Formula	Symmetry	System	Functional	Remark	Result
GaN	-	Cd–Si defect pair (Cd_Ga–Si_Ga), μ_tot(q = +1) = 1 μB, μ_tot(q = 0) = 0 μB	hybrid DFT (HSE06)	-	generalized coordinate change ΔQ, charge states +1/0 1.43 amu^½ Å; maximum ionic displacement between the +1 and 0 charge states 0.08 Å
beta-Si3N4	P63/m	Ge on Si's site next to a vacancy of N, on the N site with 3 Si neighbours at a mean 1.73 Å, net spin 0 μB at charge +3 and 1 μB at charge +2	hybrid DFT (HSE06)	one charge is never the lowest (negative U)	generalized coordinate change ΔQ, charge states +3/+2 6.40 amu^½ Å; maximum ionic displacement between the +3 and +2 charge states 0.72 Å
monoclinic HfO2	-	Re substitutional on Hf (Re_Hf), μ_tot(q = -4) = 1 μB, μ_tot(q = -5) = 0 μB	DFT (r2SCAN)	an unsure charge correction	generalized coordinate change ΔQ, charge states -4/-5 2.22 amu^½ Å; maximum ionic displacement between the -4 and -5 charge states 0.12 Å
Si	-	Cd interstitial (Cd_i), total magnetic moment 1 μB for q = +1 and 0 μB for q = 0, metastable configuration at q = +1	HISS	one charge is never the lowest (negative U)	generalized coordinate change ΔQ, charge states +1/0 15.47 amu^½ Å; maximum ionic displacement between the +1 and 0 charge states 1.40 Å